First-principles data

orthorhombic ordered Ba0.5Sr0.5RuO3 [Amm2]
functional: PBE
density of states within about 0.4 eV of the Fermi level: 0.613 states/eV per atom
spin polarisation near the Fermi level: -3.48 %
largest spin moment on one atom: 0.255 μB

TiRuIrAl [P4mm]
functional: r2SCAN
density of states within about 0.4 eV of the Fermi level: 0.403 states/eV per atom
shear modulus (Hill average): 119.0 GPa
Young's modulus (Hill average): 306.2 GPa
elastic constant C11: 359.8 GPa
elastic constant C12: 202.8 GPa
elastic constant C13: 145.6 GPa

rhombohedral ordered InP0.25As0.25Sb0.5 [R3m], Si_In (next to 3 P and 1 Sb), under -0.5% of biaxial strain in the (0001) plane, 25% Si
functional: vdW-DF-cx
remark: doubtful
density of states within about 0.4 eV of the Fermi level: 0.202 states/eV per atom

orthorhombic TiNbAl6 [Cmmm], Sn_Al (site 2 of 3), 4.17% Sn
functional: PBE
density of states within about 0.4 eV of the Fermi level: 0.302 states/eV per atom